We ran r2SCAN meta-GGA on silver copper selenide (AgCu<sub>3</sub>Se<sub>2</sub>) (space group C2/m) and found that its atomic volume is 17.3 A^3/atom.

When intermetallic CaMg<sub>3</sub>Cu<sub>8</sub> (space group R3m) is calculated with r2SCAN meta-GGA, the unscreened free-carrier plasma energy ħω_p is 5.26 eV, the lowest bare plasma energy over all polarisations is 4.84 eV, the energy of the lowest-lying plasmon is 9.93 eV, the plasmonic figure of merit −ε′/ε″ at 633 nm is 1.5, the opaque-surface solar absorptance α<sub>sol</sub> is 22 % and the visible light transmittance of a 10 nm film is 38 %.

We ran r2SCAN+rVV10 on Bi3TeBr7 (space group P3m1) and found that its calculated minimum direct band gap is 2.65 eV and its calculated E<sub>g</sub>^SOC is 1.53 eV.

When lithium gallium rhodium oxide (LiGaRh<sub>4</sub>O<sub>8</sub>) (space group F-43m) is calculated with GW (G0W0 from r2SCAN), the calculated energy gap is 2.24 eV.

When Y2PS (space group P4/mmm) is calculated with r2SCAN meta-GGA (remark: metallic, and in good metals electrons carry most of the heat), the B/G is 1.47, the longitudinal wave speed c<sub>L</sub> is 6.34 km s⁻¹, the transverse wave speed c<sub>T</sub> is 3.78 km s⁻¹, the average sound velocity is 4.19 km s⁻¹, the T<sub>Debye</sub> is 445 K and the κ<sub>L</sub>,min is 0.99 W/(m K).

We ran r2SCAN meta-GGA on Al2Np2O5 (space group P4/mmm) and found that its magnetic moment is 0.00 μB/atom.

When Ta<sub>3</sub>O<sub>6</sub>N (space group Cm) is calculated with GW (G0W0 from r2SCAN), the calculated energy gap is 3.59 eV.

We ran r2SCAN+rVV10 on strontium mercury bromide (SrHgBr<sub>4</sub>) (space group I4<sub>1</sub>/a) and found that its electron mass m* in the basal (ab) plane is 0.33 mₑ and its electron m* (∥ c) is 0.51 mₑ.